Formula; Symmetry; System; Functional; Remark; Result
HfZrO4; Pc; Al on Hf's site next to Al on Zr's site, polar orthorhombic phase, Hf and Zr in alternate (001) planes, charge -2, atom: Al with 6 O at 1.90 to 2.11 Å, part of the defect; PBEsol ΔSCF on r2SCAN geometries; such values missed their lab check, which had only other elements; Al 2p XPS chemical shift vs. Al on the Hf site (q = -1) -0.20 eV
sapphire (Al₂O₃); -; Cuᵢ, charge +1, atom: Al with 6 O at 1.85 to 2.00 Å and 1 Cu at 2.18 Å, 2.2 Å from the defect; r2SCAN ΔSCF; such values missed their lab check, which had only other elements; "Al 2p core-level binding energy shift from the defect-free crystal 0.45 eV; Al 2p initial-state CLS vs. defect-free bulk 0.64 eV; core-hole screening component of the aluminum 2p XPS chemical shift vs. the defect-free crystal -0.19 eV"
amorphous Al₂O₃ film on amorphous InGaZnO₄; -; "Al atom (bonded to 4 O at 1.77 to 1.96 Å and 1 F at 1.78 Å; bonded to the added F; 3.3 Å into the amorphous Al2O3 from the interface) at an O vacancy with added 2 F (charge 0; 5.6 Å into the amorphous Al2O3 from the interface) in a stack"; r2SCAN ΔSCF on HSE06 geometries; "atoms' shifts narrowly missed their lab check; one small model of the interface; the frozen core made Al's shifts 12% off in test molecules"; core-level shift (CLS) of Al 2p from its mean binding energy inside the pristine (defect-free) amorphous Al₂O₃ 0.63 eV
TaN(001)/a-Al₂O₃/TaN(001) (+4.8 O/nm²); -; "Al atom (bonded to 5 O at 1.74 to 2.14 Å; 5.4 Å into the amorphous Al2O3 from the electrode's outer plane) in a stack"; LAK ΔSCF on r2SCAN geometries; "atoms' shifts narrowly missed their lab check; one small model of the interface; the stack has a lower, rebuilt form; the shift's zero is unsure by a few tenths of an eV; the frozen core made Al's shifts 12% off in test molecules"; Al 2p XPS chemical shift referenced to the average binding energy of amorphous Al₂O₃ sites 3 to 5.5 Å from the metal 0.64 eV
amorphous Al₂O₃ film on amorphous InGaZn₄O₇; -; "Al atom (bonded to 5 O at 1.83 to 1.94 Å; 3.7 Å from the defect's centre; 3.6 Å into the amorphous Al2O3 from the interface) at an O vacancy with added 2 H (charge +2; 0.1 Å into the amorphous Al2O3 from the interface) in a stack"; HSE06 ΔSCF; "atoms' shifts narrowly missed their lab check; one small model of the interface; includes a wider rearrangement of the stack; atoms move off their sites; the frozen core made Al's shifts 12% off in test molecules"; Al 2p core-level shift (CLS) referenced to the same atom in the defect-free cell 1.39 eV
Al₂O₃ on arsenic-terminated (001) GaAs; -; "Al atom (bonded to 4 O at 1.73 to 1.85 Å; 1.9 Å into the amorphous Al2O3 from the interface) in a stack"; r2SCAN ΔSCF on HSE06 geometries; "atoms' shifts narrowly missed their lab check; one small model of the interface; the frozen core made Al's shifts 12% off in test molecules"; ΔEB(Al 2p) referenced to the average line position inside the a-Al₂O₃ layer -0.36 eV
AlN; -; Li(Al), charge -2, atom: Al with 4 N at 1.81 to 1.91 Å, 3.1 Å from the defect; PBEsol ΔSCF on r2SCAN geometries; such values missed their lab check, which had only other elements; Al 2p core-level binding energy shift from the defect-free crystal -1.18 eV
Al₂O₃ on indium-terminated (001) InAs; -; "Al atom (bonded to 5 O at 1.79 to 1.89 Å; 2.9 Å into the amorphous Al2O3 from the interface) in a stack"; HSE06 ΔSCF; "atoms' shifts narrowly missed their lab check; one small model of the interface; the frozen core made Al's shifts 12% off in test molecules"; ΔEB(Al 2p) referenced to the average line position inside the a-Al₂O₃ layer -0.43 eV
o-HfO₂(100) on a-Al₂O₃; -; "Al atom (bonded to 5 O at 1.80 to 1.90 Å; 4.0 Å into the amorphous Al2O3 from the interface) in a stack"; PBEsol ΔSCF on HSE06 geometries; "atoms' shifts narrowly missed their lab check; one small model of the interface; the frozen core made Al's shifts 12% off in test molecules"; "ΔEB(Al 2p) referenced to the average line position inside the a-Al₂O₃ layer -0.27 eV; initial-state ΔBE(Al 2p) vs. mean line in the a-Al₂O₃ interior -0.27 eV; total minus initial-state Al 2p core-level shift (both relative to the mean line inside the amorphous Al₂O₃) 0.00 eV"
diamond cubic Si; Fd-3m; Al on Si's site next to Te on Si's site, charge +1, atom: Al with 3 Si at 2.39 to 2.40 Å and 1 Te at 2.69 Å, part of the defect; r2SCAN ΔSCF; "such values missed their lab check, which had only other elements; one k-point can split like atoms by about 0.3 eV"; "Al 2p XPS chemical shift vs. Al on the Si site (q = -1) 1.32 eV; initial-state component of the Al 2p XPS chemical shift, referenced to aluminum substituting for silicon in the -1 charge state 1.25 eV; Al 2p XPS shift due to final-state effects (referenced to aluminum substituting for silicon in the -1 charge state) 0.07 eV"
amorphous Al2O3 between W(110) electrodes; -; "Al atom (bonded to 4 O at 1.76 to 1.79 Å; 5.3 Å into the amorphous Al2O3 from the electrode's outer plane) in a stack"; PBEsol ΔSCF on r2SCAN geometries; "atoms' shifts narrowly missed their lab check; one small model of the interface; the stack has a lower, rebuilt form; the shift's zero is unsure by a few tenths of an eV; the frozen core made Al's shifts 12% off in test molecules"; "Al 2p XPS chemical shift referenced to the average binding energy of amorphous Al₂O₃ sites 3 to 5.5 Å from the metal -0.03 eV; Al 2p core-level shift in the initial-state approximation with respect to the mean line in the amorphous Al₂O₃ between 3 and 5.5 Å from the metal -0.30 eV; electronic relaxation contribution to the Al 2p BE shift vs. the average over aluminum atoms 3 to 5.5 Å from the metal in amorphous Al₂O₃ 0.27 eV"
amorphous Al2O3 on amorphous In3GaZn2O8; -; "Al atom (bonded to 4 O at 1.77 to 2.04 Å and 1 N at 2.00 Å; bonded to the added N; 0.3 Å into the amorphous In3GaZn2O8 from the interface) at an O vacancy with added NH (charge 0; 1.1 Å into the amorphous In3GaZn2O8 from the interface) in a stack"; HSE06 ΔSCF; "atoms' shifts narrowly missed their lab check; one small model of the interface; the frozen core made Al's shifts 12% off in test molecules"; Al 2p core-level shift (CLS) referenced to the same atom in the defect-free cell -0.20 eV